| compound | case | functional | Al–O(leaving group) distance [Å] | magnitude of the imaginary frequency ν‡ [cm^-1] | Al···F distance for the bond being formed [Å] | angle between the forming bond and the leaving-group bond [deg] |
|---|---|---|---|---|---|---|
| AlCl2(H2O)-OAl(OH)2(H2O) cluster model of Al2O3 at the first transition state of aluminum–oxygen bond scission by HF2⁻ in water | 3 further explicit waters, etchant at 1 mol/L, a path on which the metal first binds the new group; at this point: Al-F forms and H transfer | B3LYP-D4/C-PCM | 1.908 | 118 | 2.639 | 85 |